{"formula": "tetragonal Pt₆PdSn", "sg": "P4/mmm, #123", "case": "cadmium on the tin site, 1-in-4 replacement", "xc": "DFT-LDA", "electronic DOS in a window of about ±0.4 eV centered on the Fermi energy [states/eV per atom]": 1.055}
{"formula": "orthorhombic Sc₂Pt₃IrGe₄", "sg": "C222, #21", "xc": "r2SCAN meta-GGA", "electronic DOS in a window of about ±0.4 eV centered on the Fermi energy [states/eV per atom]": 0.417}
{"formula": "antiperovskite La3InO", "sg": "Pm-3m", "case": "neutral La vacancy, 40-atom cell", "xc": "v2-sregTM", "electronic DOS in a window of about ±0.4 eV centered on the Fermi energy [states/eV per atom]": 0.670}
{"formula": "tetragonal ScRh₂Si₂", "sg": "I4/mmm, #139", "case": "nickel on the rhodium site, 1-in-10 replacement", "xc": "AM05", "electronic DOS in a window of about ±0.4 eV centered on the Fermi energy [states/eV per atom]": 0.477}
{"formula": "trigonal Fe₂Co₅Ni₃", "sg": "P3m1, #156", "xc": "vdW-DF-C09", "electronic DOS in a window of about ±0.4 eV centered on the Fermi energy [states/eV per atom]": 1.401, "spin polarisation of the electronic states near the Fermi level [%]": -20.19, "largest atomic spin magnetic moment [μB]": 2.089}
{"formula": "rhombohedral Ba₂NiGe", "sg": "R3m, #160", "case": "neutral missing germanium atom, supercell size: 28 atoms", "xc": "r2SCAN meta-GGA", "electronic DOS in a window of about ±0.4 eV centered on the Fermi energy [states/eV per atom]": 0.858}
{"formula": "MoSi2-type Ti₂Pd", "sg": "I4/mmm, #139", "case": "vanadium on the titanium site, 1-in-18 replacement", "xc": "r2SCAN+rVV10", "electronic DOS in a window of about ±0.4 eV centered on the Fermi energy [states/eV per atom]": 0.727}
{"formula": "hexagonal Y₂Ni₂Te", "sg": "P-6m2, #187", "xc": "DFT-LDA", "electronic DOS in a window of about ±0.4 eV centered on the Fermi energy [states/eV per atom]": 0.868}
{"formula": "monoclinic Ca₃Pt₆PdB₂", "sg": "C2/m, #12", "case": "neutral missing platinum atom (12-fold site), supercell size: 36 atoms", "xc": "HSE06 hybrid DFT", "electronic DOS in a window of about ±0.4 eV centered on the Fermi energy [states/eV per atom]": 0.198}
{"formula": "V2Ru3Ir3", "sg": "P-6m2", "case": "neutral Ir-on-V antisite (site 2 of 2), 24-atom cell", "xc": "GGA-PBEsol", "electronic DOS in a window of about ±0.4 eV centered on the Fermi energy [states/eV per atom]": 0.805}
{"formula": "tetragonal SrRuCoAs₂", "sg": "I-4m2, #119", "case": "potassium on the strontium site, 1-in-5 replacement", "xc": "AM05", "electronic DOS in a window of about ±0.4 eV centered on the Fermi energy [states/eV per atom]": 0.430}
{"formula": "MgLa4Zn", "sg": "P4/mmm", "case": "Ca substituting for Mg, 1 in 4", "xc": "HISS", "electronic DOS in a window of about ±0.4 eV centered on the Fermi energy [states/eV per atom]": 1.008}
{"formula": "BaCa3Al8", "sg": "Cm", "case": "Sn substituting for Al (site 2 of 4), 1 in 24", "xc": "GGA-PBEsol", "electronic DOS in a window of about ±0.4 eV centered on the Fermi energy [states/eV per atom]": 0.507}
{"formula": "monoclinic Ti₂Ni₃Si₄", "sg": "P2₁/c, #14", "xc": "r2SCAN-L", "electronic DOS in a window of about ±0.4 eV centered on the Fermi energy [states/eV per atom]": 0.469}
{"formula": "cubic TaAl₇", "sg": "Fm-3m, #225", "case": "neutral missing aluminum atom (next to 12 Al), supercell size: 64 atoms", "xc": "optB88-vdW", "electronic DOS in a window of about ±0.4 eV centered on the Fermi energy [states/eV per atom]": 0.607}
{"formula": "cubic UNi₄Zn", "sg": "F-43m, #216", "case": "copper on the zinc site, 1-in-4 replacement", "xc": "HISS", "electronic DOS in a window of about ±0.4 eV centered on the Fermi energy [states/eV per atom]": 0.624}
{"formula": "cubic GdFe₂", "sg": "Fd-3m, #227", "xc": "LDA+U+SOC", "electronic DOS in a window of about ±0.4 eV centered on the Fermi energy [states/eV per atom]": 1.240, "largest atomic spin magnetic moment [μB]": 6.766, "highest atom-resolved orbital moment mL in absolute value [μB]": 0.038}
{"formula": "trigonal PtSeTe", "sg": "P-3m1, #164", "case": "neutral native tellurium interstitial, supercell size: 24 atoms", "xc": "DFT-LDA", "electronic DOS in a window of about ±0.4 eV centered on the Fermi energy [states/eV per atom]": 0.356}
{"formula": "delafossite PdCoO2", "sg": "R-3m", "xc": "DFT-LDA", "electronic DOS in a window of about ±0.4 eV centered on the Fermi energy [states/eV per atom]": 0.388}
{"formula": "tetragonal TiNbCo₄Al₂", "sg": "P-4m2, #115", "case": "tantalum on the titanium site, 1-in-4 replacement", "xc": "DFT-LDA", "electronic DOS in a window of about ±0.4 eV centered on the Fermi energy [states/eV per atom]": 0.876}
{"formula": "hexagonal CaCu₂Ga₃", "sg": "P6/mmm, #191", "xc": "r2SCAN meta-GGA", "electronic DOS in a window of about ±0.4 eV centered on the Fermi energy [states/eV per atom]": 0.240}
{"formula": "monoclinic Sc₆As₅Te", "sg": "C2/m, #12", "case": "neutral tellurium antisite on the scandium site (site 2 of 2), supercell size: 36 atoms", "xc": "r2SCAN meta-GGA", "electronic DOS in a window of about ±0.4 eV centered on the Fermi energy [states/eV per atom]": 0.290}
{"formula": "V3P", "sg": "I-4", "xc": "r2SCAN-L", "electronic DOS in a window of about ±0.4 eV centered on the Fermi energy [states/eV per atom]": 0.858}
{"formula": "NiAu2", "sg": "I4/mmm", "case": "Pd substituting for Au, 1 in 18", "xc": "N12", "electronic DOS in a window of about ±0.4 eV centered on the Fermi energy [states/eV per atom]": 1.312, "largest atomic spin magnetic moment [μB]": 0.008}